Computed values

| Compound | Symmetry | System | Method | Remark | Result | experimental value |
|---|---|---|---|---|---|---|
| tantalum(V) oxide | C2/m | - | AM05 | doubtful: it relaxed to a cell whose proportions differ from the given one's by over 8% | shear modulus (Hill average) 29.66 GPa; Young's modulus (Hill average) 78.88 GPa; Poisson's ratio (Hill average) 0.330; longitudinal speed of sound in a polycrystal 4.351 km/s; transverse speed of sound in a polycrystal 2.193 km/s; elastic Debye temperature 284.7 K | Ta2O5 (phase not stated): shear modulus = 58 GPa (effective C44 of textured sputtered film, surface acoustic waves), Young's modulus = 144 GPa (film, dual ion beam sputtered, after annealing), Poisson's ratio = 0.29 (film), longitudinal speed of sound = 4.8 km/s (textured sputtered film, surface acoustic waves), transverse speed of sound = 2.6 km/s (textured polycrystalline sputtered film) |
| LiCsTeBr4Cl2 | C2 | - | mBEEF | doubtful: the cell isn't fully relaxed | volume 37.3 Å³ per atom | - |
| Mg-Ti-Ni compound MgTi5Ni6 | C2/m | titanium-site hafnium (site 2 of 3), 1 in 10 | r2SCAN | - | density of states within about 0.4 eV of the Fermi level 0.892 states/eV per atom | - |
| Sc-Zr-Pd compound Sc4ZrPd5 | P4/mmm | (110) surface plane, 9.1 Å film | HSE06 | doubtful: it includes the strain energy of another functional's geometry | surface energy 1.23 J/m² | - |
| Hg2SiS4 | I-42m | (100) surface, 8.7 Å film | HSEsol | doubtful: it includes the strain energy of another functional's geometry | surface energy 0.19 J/m² | - |
| BaAsP2 | P-1 | - | rVV10 | doubtful: it includes the strain energy of another functional's geometry | energy of mixing from BaP3 and BaAs3 in the C2/m structure 16.33 meV/atom | - |
| Mn-Co-Pt compound Mn6Co5Pt | Immm | (001) surface plane, 12.1 Å film | r2SCAN | - | surface energy 2.40 J/m² | - |
| lanthanum bismuth telluride (La2BiTe) | I41/amd | (001) surface plane, 9.7 Å film | HSE06 | doubtful | work function 3.02 eV | - |
| ordered MgHf1.5Zr0.5In | Fmmm | - | PBEsol | - | bulk modulus 92 GPa | - |
| HfCuGaAl | Pmmm | Zn substituting for Ga, 1 in 8 | PBEsol | - | substitution energy 0.57 eV | - |
| Sr-Cu-Zn compound SrCuZn3 | C2/c | - | r2SCAN | - | lattice constant a 6.237 Å; lattice constant b 10.05 Å; lattice constant c 6.192 Å | - |
| Sc-Ir-In compound Sc5Ir4In | P4/mmm | - | HSE06 | - | computed band gap 0.00 eV | - |
| TiMnTe4 | P-3m1 | neutral Ti vacancy, 24-atom cell | HSE06 | - | density of states within about 0.4 eV of the Fermi level 0.381 states/eV per atom; spin polarisation near the Fermi level 23.00 %; net spin moment of the cell 11.73 μB; largest spin moment on one atom 3.981 μB | - |
| NbKCsFrO4 | I-4 | - | HSE06 | - | electron effective mass 0.48 electron masses | - |
| Pb3SeTe2 | P-1 | - | HSE06 | - | computed widest gap near the Fermi level 0.925 eV; computed gap between filled and empty levels 0.925 eV | - |
| purple plague (AuAl2) | - | aluminum-site silver, 1 in 32 | r2SCAN | - | lattice constant a 6.020 Å; mean distance from the doped site to its 4 nearest neighbours 2.747 Å; change in volume per atom 0.485 % | - |